An ordered monolayer of the carboxylic acid C12H25NO2 (R-COOH → RCOO* + ½ H2, R = 11-aminoundecyl) on adsorbate-free Mo(110) surface (4.09 molecules/nm², 2 per cell) was studied in rev-vdW-DF2 (remark: a carboxylate has bent over, and binds through its carbon too), where its total number of gauche linkages in the tails equals 0 per cell, its mean molecule–substrate bond count equals 6 per molecule, its average O–Mo bond length (molecule–surface) equals 2.18 angstrom and its average C–Mo bond length (molecule–surface) equals 2.44 angstrom.
An ordered monolayer of the amine C18H39N (R-NH2 → RNH2*, R = octadecyl) on pristine tetragonal W2N (001), isostructural with β-Mo2N (3.64 molecules/nm², 2 per cell) was studied in rev-vdW-DF2, where its total number of gauche linkages in the tails equals 0 per cell, its mean molecule–substrate bond count equals 1 per molecule and its average N–W bond length (molecule–surface) equals 2.26 angstrom.